First-principles data

compound, system, functional, remark, minimum energy thermochemically required for the reaction at 0 K [eV]
"e + WI₃ → I + WI₂+ + 2e (dissociative ionization, gas phase)", -, PBE0-D3(BJ)//ωB97X-D3(BJ), not checked against measurements, 10.79
gas-phase dissociative electron attachment e⁻ + AuMe(CNMe) → Au(CNMe) + CH3⁻, CNMe: methyl isocyanide, B2GP-PLYP-D3(BJ)//ωB97X-D3(BJ), not checked against measurements, 3.55
the gas-phase dissociative electron attachment e⁻ + GeH3(NCO) → GeH2(NCO)⁻ + H, -, r2SCAN-D4//ωB97X-D3(BJ), not checked against measurements, 1.09
dissociative electron attachment to gas-phase MoO₂Cl yielding MoOCl⁻ + O, -, ωB97M-V//ωB97X-D3(BJ), not checked against measurements; a ground state's spin is unsure, 4.52
gas-phase dissociative ionization e⁻ + Ir(Me-amd)(C2H4)2 → Ir(Me-amd)(C2H4)⁺ + C2H4 + 2 e⁻, "Me-amd: N,N'-dimethylacetamidinato", B2GP-PLYP-D3(BJ)//ωB97X-D3(BJ), not checked against measurements, 8.53
"e + Nb(O)H₃ → O + NbH₃+ + 2e (dissociative ionization, gas phase)", -, B2GP-PLYP-D3(BJ)//ωB97X-D3(BJ), not checked against measurements, 16.20
gas-phase ion-pair formation e⁻ + TiCpCl → TiCl⁺ + Cp⁻ + e⁻, -, B2GP-PLYP-D3(BJ)//ωB97X-D3(BJ), not checked against measurements, 9.84
gas-phase dissociative electron attachment e⁻ + MgCp2 → MgCp + Cp⁻, -, B2GP-PLYP-D3(BJ)//ωB97X-D3(BJ), not checked against measurements, 1.64
loss of Cl⁻ from VCl₂ on gas-phase electron attachment to leave neutral VCl, -, PBE0-D3(BJ)//ωB97X-D3(BJ), not checked against measurements, 1.19
gas-phase dissociative ionization e⁻ + WPhCl5 → WCl5⁺ + Ph + 2 e⁻, -, PBE0-D3(BJ)//ωB97X-D3(BJ), not checked against measurements, 10.00
gas-phase reaction e + GeF₂(NH₂) → GeF(NH₂) + F⁺ + 2e, -, ωB97M-V//ωB97X-D3(BJ), not checked against measurements, 20.48
gas-phase reaction e + GeFCl₂ → GeFCl + Cl⁺ + 2e, -, B2GP-PLYP-D3(BJ)//ωB97X-D3(BJ), not checked against measurements, 14.66